KBi2 in Fd-3m, r2SCAN structure / HSE06 + Boltzmann transport with a constant mean free path (remark: the same calculation in r2SCAN missed its lab check; without dispersion, so weakly bound layers or chains may lie too far apart) / weak-field ordinary Hall coefficient at 295 K: -0.641 ×10⁻¹⁰ m³/C
rutile cell of 8 TiO2 formula units in which zirconium replaces 1 of the titanium atoms, commensurately strained (110) thin film on RuO2, film space group P1 / r²SCAN+rVV10 (remark: not checked against measurements; functionals give different space groups; for one orientation of the dopants) / average Ti bond length: 1.960 angstrom / shortest bond distance involving titanium: 1.870 angstrom / ECN of Ti: 5.9 / maximum atomic displacement of Ti relative to its ideal position: 0.13 angstrom / average Zr bond length: 2.064 angstrom / shortest bond distance involving zirconium: 2.009 angstrom
a-Al2O3 (7.2 F/nm²), C atom (bonded to H and 3 F) of intact adsorbed CHF3, areal coverage of 0.90 per square nanometer / r²SCAN ΔSCF on r²SCAN+rVV10 geometries (remark: not checked against measurements; one small patch, and a learned potential made the glass; the surface is metastable, as it has a lower form; less sure, as electrons probably drifted into a level that the hole pulls down) / C 1s XPS peak shift on the binding-energy scale (zero at C bonded to H and 3 F in gas-phase CHF3): 0.23 eV / final-state (screening) part of the C 1s shift (relative to C bonded to H and 3 F in gaseous CHF3): -1.13 eV
amorphous InGaZnO4, O atom (bonded to 1 In and 2 Ga at 1.88 to 2.08 Å), defect-free quenched configuration #3 / LAK on r²SCAN geometries (remark: such values missed their lab check; a learned potential made the glass) / ¹⁷O quadrupole coupling constant (C_Q): 2.89 MHz